First-principles data

amorphous In-Ga-Zn-O (In:Ga:Zn = 1:2:1), O atom (bonded to 1 In and 2 Ga; 3.63 Å from the defect) at an O vacancy holding two H (charge 0; as two H on metals; the missing O was bonded to 1 In, 1 Ga and 1 Zn; nearest metals Zn at 1.8 Å, Ga at 2.1 Å, In at 2.6 Å, Ga at 3.1 Å and Ga at 3.2 Å) | HSE06 on r²SCAN geometries (remark: such values missed their lab check; a learned potential made the glass) | quadrupole coupling C_Q of ¹⁷O -3.57 MHz
bare W(110) surface, band of the antisymmetric N-C stretch of CH3 bonded to N (mixed with the rock of CH3 bonded to N; the higher in wavenumber of 2 such; one mode per cell) at the reacting site after the step SiMe3(NMe2) → SiMe3* + NMe2*, slab model with a cell area of 1.1 nm² | rev-vdW-DF2 (remark: the product may have lower forms) | mean length of the stretching bonds 1.478 Å
monoclinic (P21/c) HfO2 with Sn on 6.25% of the cation sites, clamped to the polar phase's (111) plane at 0% biaxial strain, in its own lowest orientation, one quasi-random Hf30Sn2O64 cell | PBEsol (remark: not checked against measurements; the monoclinic phase is strongly distorted) | energy relative to the polar Pca21 film 22.4 meV per formula unit
substitutional nitrogen (N_O) near the interface in an amorphous Al2O3-on-InGa3Zn2O8 stack, both layers amorphous, a-InGa3Zn2O8 side, 2.5 Å from interface 1, local coordination 2 Ga + 2 Zn | HISS (remark: one site in one model; includes a wider rearrangement of the stack; not converged with the cell's size; an unsure charge correction; the same calculation in HSE06 missed its lab check) | effective correlation energy U (charge +4) 0.15 eV | effective correlation energy U (charge +3) -0.72 eV | effective correlation energy U (charge +2) 0.50 eV | effective correlation energy U (charge +1) -0.58 eV
Mo(110), with half a layer of O in threefold hollows (2×1), one impact of a neutral 25 eV Xe atom, incident along the normal, on a line that passes 0.97 Å from Mo 0.1 Å below the top and 1.70 Å from Mo at the top, slab at 0 K, at the moment of the greatest force on the projectile | r²SCAN molecular dynamics (remark: one trajectory, not a mean) | force on the projectile 33.0 eV/Å | distance from the projectile to the nearest Mo atom 1.96 Å | depth of the projectile (below the host's highest atom, negative above it) -1.45 Å | kinetic energy of the projectile 10.87 eV
oxygen vacancy (V_O) in the vicinity of the Al2SiO5/GaN(0001) interface, 1.1 Å into the amorphous Al2SiO5 from interface 2, the N face, (000-1), of GaN against Al2SiO5, total charge 0, reaction: among the atoms of the O vacancy + H2, a step that breaks Al-Si and H-H and forms Al-H, Al-H, Al-H, O-Si and Si-H | RPBE (remark: one path at one site in one model; a more direct path may be much lower; not checked against measurements) | energy of the transition state relative to the neutral site alone and H2 in the gas 2.22 eV
the reaction MoH2Cp2(g) + 3 SiH2I2(g) → MoSi2(s) + SiI2(g) + 5 C2H2(g) + 2 H2(g) + 4 HI(g) | r²SCAN+rVV10//rev-vdW-DF2 (remark: this method missed its lab check, putting depositions too far uphill) | electronic reaction energy 13.93 eV | reaction free energy with each gas at 1 bar (200 °C) 7.59 eV | reaction free energy with each gas at 1 bar (300 °C) 6.41 eV | reaction free energy with each gas at 1 bar (400 °C) 5.23 eV
Cu hopping along the Ir/TiN coincidence interface (Ir(111) ∥ TiN(111), N-terminated), coincidence-site match of 16:13 surface cells, θ = 13.9°, TiN strain 0.8%, 0.8% | PBEsol (remark: the same calculation in r2SCAN missed its lab check; an idealized interface) | energy of the substitutional Cu above the most stable state of Cu there 0.53 eV | energy of the Cu interstitial or interstitialcy above the most stable state of Cu there 0.00 eV